{"compound": "gallium phosphide (GaP)", "system": "Zn interstitial, charge state +2, free-carrier scattering neglected, defect concentration 1 × 10²⁰ cm⁻³, T = 300 K, RTA", "method": "HSE06 (partly with r2SCAN force constants) + T-matrix and Boltzmann transport", "remark": "the same calculation in r2SCAN missed its lab check on dopants that give free carriers; the defect's scattering is probably a little low", "phonon frequency (below which 50% of the heat is carried) [THz]": 1.4, "phonon mean free path (below which 50% of the heat is carried) [nm]": 680}
{"compound": "niobium arsenide (NbAs)", "space_group": "I4₁md", "system": "suspended (001)-oriented film, 1.18 nm in thickness,, 8 atomic planes, different top and bottom terminations (top: Nb), ordered array of 8.3 H adatoms per nm² on the upper surface, at 300 K, current flow in the better-conducting in-plane ⟨100⟩ direction", "method": "RPBE on rescaled r2SCAN geometries", "remark": "not checked against measurements; functionals differ widely on its moments", "ballistic conductance per width [G₀/nm]": 7.25, "ballistic conductance per cross-sectional area [×10¹⁵ S/m²]": 0.473, "ratio to the bulk's ballistic conductance per area": 8.84, "ratio to the bulk's conductivity (at the same constant relaxation time)": 6.08, "ratio to the clean film's ballistic conductance (along the same crystal direction)": 1.52}
{"compound": "t-phase (P42/nmc) Hf₀.₅Zr₀.₅O₂ with La and Sc dopants on 6.25% and 6.25% of the cation sites and compensating vacancies on 3.12% of the O sublattice", "system": "fully relaxed, single Hf₁₄Zr₁₄La₂Sc₂O₆₂ SQS", "method": "r²SCAN", "remark": "not checked against measurements", "shortest edge of the pseudocubic cell [Å]": 5.127, "middle edge of the pseudocubic cell [Å]": 5.134, "longest edge of the pseudocubic cell [Å]": 5.176}
{"compound": "gas-phase reaction TiHCl3 → TiHCl2 + Cl", "method": "a collision-limit estimate on CCSD(T)//PBE0-D3(BJ)", "remark": "not checked against measurements", "log10 of an upper bound on the high-pressure rate constant in s⁻¹ (200 °C)": -27.8, "log10 of an upper bound on the high-pressure rate constant in s⁻¹ (300 °C)": -19.9, "log10 of an upper bound on the high-pressure rate constant in s⁻¹ (400 °C)": -14.4}